crystal, case, functional, remark, mixing enthalpy ΔH_mix with respect to Mo₄Se₅S₃ and Ta₄Se₅S₃ in the same 2D structure [meV atom⁻¹]
TaMo₃Se₅S₃, freestanding sheet, DFT-PBE, doubtful: it includes the strain energy of another functional's geometry, 15.93
Ta₂Mo₂Se₅S₃, freestanding sheet, DFT-PBE, doubtful: it includes the strain energy of another functional's geometry, 8.926